Simulation summary

Crystal & Symmetry & System & Method & Remark & Specific surface energy [J m⁻²] \\
\hline
orthorhombic Zr$_{2}$Pd$_{2}$Au (001) surface & Cmcm & 7.3 Å slab & EAM (force field) & - & 1.41 \\
tetragonal Sc$_{2}$MnGe$_{2}$ (100) surface & P4/mbm & 9.8 Å slab & HISS & not the ground state; doubtful: it includes the strain energy of another functional's geometry & 1.55 \\
orthorhombic RbAgO$_{2}$ (100) surface & Cmcm & 7.0 Å slab & LDA & doubtful: it includes the strain energy of another functional's geometry & 0.28 \\
LaIr4B4 & P42/n & (001) surface, 4.0 Å film & r2SCAN & - & 2.01 \\
Ca3RhCu & Pmmn & (001) surface, 12.9 Å film & r2SCAN+SOC & - & 0.64 \\
tetragonal Ga$_{4}$P$_{3}$Sb (100) surface & I$\bar{4}$2m & 11.2 Å slab & r2SCAN & doubtful: it includes the strain energy of another functional's geometry & 1.33 \\
hexagonal Zr$_{6}$GeSb$_{2}$ (10$\bar{1}$0) surface & P$\bar{6}$2m & 6.5 Å slab & PET-OMAD-S (machine-learned potential) & - & 1.54 \\
monoclinic NiCu$_{5}$ (100) surface & C2/m & 3.8 Å slab & r2SCAN & - & 1.85 \\
orthorhombic YNiGa (010) surface & Pnma & 8.5 Å slab & rev-vdW-DF2 & doubtful: it includes the strain energy of another functional's geometry & 1.56 \\
monoclinic Co$_{2}$Ni$_{8}$Zn (100) surface & C2/m & 18.2 Å slab & PET-OMat-S (machine-learned potential) & - & 2.68 \\
rhombohedral Ni$_{3}$AuSb$_{8}$ (0001) surface & R$\bar{3}$ & 3.6 Å slab & BEEF-vdW & doubtful: it includes the strain energy of another functional's geometry & 0.41 \\
cubic LaYAgZn (110) surface & F$\bar{4}$3m & 10.3 Å slab & HSEsol & doubtful: it includes the strain energy of another functional's geometry & 1.00 \\